[MACE-MPA-0 (machine-learned potential)] HfIr₂B₂ (I4/mmm): bulk elastic modulus = 264 GPa
[v2-sregTM] K₂TeBr₄I₂ (C2/m): me* = 0.61 m0
[GGA-PBEsol] K₂LiScI₂Br₄ (I4/m): elastic stiffness constant C33 = 35.59 GPa, elastic stiffness constant C44 = 9.52 GPa, highest Γ-point phonon frequency of the simulation cell = 257.9 cm^-1, ΔE_mix vs. I4/m K₂LiScBr₆ and I4/m K₂LiScI₆ = -0.802 meV/atom, isotropic Poisson ratio (VRH) = 0.275, longitudinal sound velocity vl (polycrystalline) = 2.991 km/s
[PBEsol+U] InFeF₆ (P1̄): net magnetization = 0.00 μB/atom
[GW (G0W0@HSE06)] Ba₄PbO₅ (I4), biaxially strained by +1% in the (001) plane: calculated energy gap = 3.81 eV
[LDA] VGa (Cmmm): lowest zone-center optical phonon frequency (negative if imaginary) = 182.5 cm^-1
[SG4] Ba₆ZrSe₅S₃ (Fmm2): V/N = 34.1 Å³ per atom
[r²SCAN] YInN₂ (I4₁/amd) (remark: without LO-TO splitting): top zone-centre optical mode = 506 cm^-1
[DD-r2SCANH] B₇NP₆ (I4̄m2): calculated energy gap = 1.35 eV
[LDA] NiSn₂ (Fm3̄m): elastic-constant Debye temperature TD = 257.8 K
[r²SCAN] Li3Y2ScS3Te3 (P31m): static dielectric constant κ = 12.5
[GGA-PBEsol] In4As3Sb (Amm2): calculated energy gap = 0.00 eV